Simulation summary

Task: estimate the BLYP result for a neutral vacant Si site in As1 Au1 Si1 [#1] (36-atom supercell, referenced to the pure elements) (remark: doubtful: it includes the strain energy of another functional's geometry).
Answer: defect formation enthalpy ΔH<sub>f</sub> 1.38 eV

Task: estimate the DFT (r2SCAN) result for substitutional Ge on the As site (8-fold site) in As2 Cu1 Yb1 [#129] (1/16 substitution).
Answer: cell parameter a 3.891 angstrom, unit-cell edge length c 9.771 angstrom, mean distance between the dopant and its 8 nearest neighbours 2.895 angstrom and relative change in volume per atom 0.041 %

Q: What does DFT-LDA give for In5 O9 Y1 [#8] (remark: doubtful: it includes the strain energy of another functional's geometry)?
A: The ΔE<sub>mix</sub> vs. C2/m Y<sub>2</sub>O<sub>3</sub> and C2/m In<sub>2</sub>O<sub>3</sub> is 0.041 meV/atom.

Q: What does hybrid DFT (HSE06) give for the Cs2 Hg2 Sn1 Te4(010) surface [#12] (9.4 Å thick layer)?
A: The calculated VBM–CBM gap is 1.35 eV.

Q: What does DFT-LDA give for Ir1 Mo1 Nb1 Zr1 [#216]?
A: The mean density of states in a window of roughly ±0.4 eV centred on E<sub>F</sub> is 0.516 states/eV per atom.

Task: estimate the HISS result for the (110) surface of TaMnCo2 [Fm-3m] (6.2 Å film) (remark: doubtful: the result may owe much to the strain of another method's geometry).
Answer: workfunction 4.76 eV

Task: estimate the HSE12s result for neutral H in an interstitial position in F6 Ni1 Rh1 [#149] (24-atom supercell).
Answer: calculated maximum bandgap in the neighbourhood of the Fermi energy 1.307 eV, calculated occupied-unoccupied gap 0.539 eV, total spin magnetic moment of the cell 8 Bohr magnetons and maximum spin magnetic moment on a single atom 1.830 Bohr magnetons

Q: What does hybrid DFT (HSE06) give for substitutional Co on the Ni site (site 5 of 5) in Fe1 Mn1 Ni6 [#123] (Co doping level: 8.33%)?
A: The mean density of states in a window of roughly ±0.4 eV centred on E<sub>F</sub> is 0.229 states/eV per atom, the near-E<sub>F</sub> spin polarization is -9.37 %, the total spin magnetic moment of the cell is 24.5 Bohr magnetons and the maximum spin magnetic moment on a single atom is 3.949 Bohr magnetons.

Task: estimate the r²SCAN+D3(BJ) result for Sb substituting for Zn (next to 2 Br and 2 Cl) in Zn2Cl3Br [Pmm2] (1 in 8).
Answer: cell parameter a 3.831 angstrom, b lattice parameter 3.722 angstrom, unit-cell edge length c 11.19 angstrom, mean distance between the dopant and its 4 nearest neighbours 2.818 angstrom and relative change in volume per atom 6.769 %

Task: estimate the optB86b-vdW result for substitutional Sc on the Hf site (15-fold site) in As4 Hf2 Pd4 Ti1 [#1] (1/6 substitution) (remark: doubtful: it includes the strain energy of another functional's geometry).
Answer: substitution energy -0.56 eV

Task: estimate the N12 result for a neutral Al vacancy in SrMgIn2Al [I-4m2] (25-atom cell, from the pure elements) (remark: doubtful: it includes the strain energy of another functional's geometry).
Answer: defect formation enthalpy ΔH<sub>f</sub> 1.31 eV

Task: estimate the hybrid DFT (HSE06) result for the Al1 H1 P1 Rb1(11-20) surface [#186] (7.9 Å thick layer).
Answer: film thickness (nucleus to nucleus) 7.049 angstrom and shortest interatomic distance 1.643 angstrom

Task: estimate the DFT (r2SCAN) result for substitutional Ta on the Cu site in infinite-layer CaCuO<sub>2</sub> (1/8 substitution).
Answer: cell parameter a 3.892 angstrom, unit-cell edge length c 3.159 angstrom, mean distance between the dopant and its 4 nearest neighbours 1.932 angstrom and relative change in volume per atom 2.901 %

Task: estimate the SCAN+rVV10 result for substitutional Se on the O site (site 3 of 4) in O7 Ti6 [#12] (1/14 substitution).
Answer: mean density of states in a window of roughly ±0.4 eV centred on E<sub>F</sub> 0.409 states/eV per atom

Q: What does hybrid DFT (HSE06) give for the Au1 Fe1 Zn1(100) surface [#129] (11.8 Å thick layer) (remark: doubtful: it includes the strain energy of another functional's geometry)?
A: The E<sub>surf</sub> is 1.26 J/m^2.

Q: What does HSE12s give for the O4 V1 W1(010) surface [#31] (9.4 Å thick layer)?
A: The mean density of states in a window of roughly ±0.2 eV centred on E<sub>F</sub> is 0.264 states/eV per atom, the near-E<sub>F</sub> spin polarization is 71.69 % and the maximum spin magnetic moment on a single atom is 1.610 Bohr magnetons.